a-Ta0.64La0.36O2.14 was studied in r²SCAN+rVV10 (remark: a learned potential made the glass), where its density equals 7.18 g/cc.